Calculated properties

BEEF-vdW on rev-vdW-DF2 geometries run on clean Cu(111) single-crystal surface, ordered monolayer of the thiol C6H5F9S (R-SH → RS* + ½ H2, R = 1H,1H,2H,2H-perfluorohexyl), Γ = 3.04 molecules nm⁻², 1/cell (remark: not checked against measurements) finished: bare-surface work function Φ_0 = 4.97 eV
optB88-vdW on rev-vdW-DF2 geometries run on clean Ag(111) single-crystal surface, ordered monolayer of the thiol C12H26S (R-SH → RS* + ½ H2, R = dodecyl), Γ = 3.97 molecules nm⁻², 2/cell (remark: not checked against measurements; noisy by about 0.05 eV) finished: bare-surface work function Φ_0 = 4.81 eV
optB88-vdW on rev-vdW-DF2 geometries run on clean Ru(0001) single-crystal surface, ordered monolayer of the alcohol C18H38O (R-OH → RO* + ½ H2, R = octadecyl), Γ = 4.54 molecules nm⁻², 2/cell (remark: not checked against measurements; noisy by about 0.05 eV) finished: bare-surface work function Φ_0 = 5.32 eV
optB88-vdW on rev-vdW-DF2 geometries run on clean Au(111) single-crystal surface, ordered monolayer of the thiol C2H6S (R-SH → RS* + ½ H2, R = ethyl), Γ = 3.92 molecules nm⁻², 2/cell (remark: not checked against measurements; noisy by about 0.05 eV; without the herringbone reconstruction) finished: bare-surface work function Φ_0 = 5.50 eV
optB88-vdW on rev-vdW-DF2 geometries run on bare Mo(110), ordered monolayer of the thiol C4H10S (R-SH → RS* + ½ H2, R = butyl), 4.09 molecules per nm², 2 per cell (remark: not checked against measurements; noisy by about 0.05 eV) finished: bare-surface work function Φ_0 = 4.85 eV
optB88-vdW on rev-vdW-DF2 geometries run on bare W(110), ordered monolayer of the alkyne C12H5F17 (R-C≡CH → RCC* + ½ H2, R = 1H,1H,2H,2H-perfluorodecyl), 2.83 molecules per nm², 1 per cell (remark: not checked against measurements; noisy by about 0.05 eV) finished: bare-surface work function Φ_0 = 5.08 eV
optB88-vdW on rev-vdW-DF2 geometries run on clean Co(0001) single-crystal surface, ordered monolayer of the phosphonic acid C2H7O3P (R-PO(OH)2 → RPO3H* + ½ H2, R = ethyl), Γ = 4.76 molecules nm⁻², 1/cell (remark: not checked against measurements; noisy by about 0.05 eV) finished: bare-surface work function Φ_0 = 5.24 eV
optB88-vdW on rev-vdW-DF2 geometries run on bare TiN(100), ordered monolayer of the thiol C4H10S (R-SH → RS* + ½ H2, R = butyl), 3.2 molecules per nm², 2 per cell (remark: not checked against measurements; noisy by about 0.05 eV) finished: bare-surface work function Φ_0 = 3.19 eV
r2SCAN+rVV10 on rev-vdW-DF2 geometries run on bare Ir(111), ordered monolayer of the carboxylic acid C19H38O2 (R-COOH → RCOO* + ½ H2, R = octadecyl), 3.93 molecules per nm², 1 per cell (remark: not checked against measurements) finished: bare-surface work function Φ_0 = 5.64 eV